We ran DD-RSH-CAM with spin-orbit coupling on cubic yttrium(III) oxide (Ia-3) and found that its computed excess of the least direct gap over the band gap by DD-RSH-CAM is 0.03 eV.
When tetragonal LiYO<sub>2</sub> is calculated with DD-RSH-CAM with spin-orbit coupling, the computed excess of the least direct gap over the band gap by DD-RSH-CAM is 0.03 eV.
When diindium triselenide (R3m) is calculated with DD-RSH-CAM with spin-orbit coupling, the computed excess of the least direct gap over the band gap by DD-RSH-CAM is 0.05 eV.
We ran DD-RSH-CAM with spin-orbit coupling on KMgSb (P4/nmm) and found that its computed excess of the least direct gap over the band gap by DD-RSH-CAM is 0.01 eV.
When phosphorus(V) oxide (I-43m) is calculated with DD-RSH-CAM, the computed excess of the least direct gap over the band gap by DD-RSH-CAM is 0.17 eV.
We ran DD-RSH-CAM with spin-orbit coupling on Ba4Sb2S (I-42d) and found that its computed excess of the least direct gap over the band gap by DD-RSH-CAM is 0.00 eV.
We ran DD-RSH-CAM with spin-orbit coupling on defect chalcopyrite zinc aluminum selenide and found that its computed excess of the least direct gap over the band gap by DD-RSH-CAM is 0.00 eV.
When magnesium metagermanate (C2/m) is calculated with DD-RSH-CAM with spin-orbit coupling, the computed excess of the least direct gap over the band gap by DD-RSH-CAM is 0.00 eV.
When indium vanadate (P2<sub>1</sub>/c) is calculated with DD-RSH-CAM with spin-orbit coupling, the computed excess of the least direct gap over the band gap by DD-RSH-CAM is 0.04 eV.
We ran DD-RSH-CAM with spin-orbit coupling on the lithium strontium phosphide LiSrP (P6<sub>3</sub>/mmc) and found that its computed excess of the least direct gap over the band gap by DD-RSH-CAM is 0.07 eV.
When the magnesium molybdenum nitride Mg<sub>3</sub>MoN<sub>4</sub> (Fmm2) is calculated with DD-RSH-CAM with spin-orbit coupling, the computed excess of the least direct gap over the band gap by DD-RSH-CAM is 0.06 eV.
When cubic cadmium telluride is calculated with DD-RSH-CAM with spin-orbit coupling, the computed excess of the least direct gap over the band gap by DD-RSH-CAM is 0.00 eV.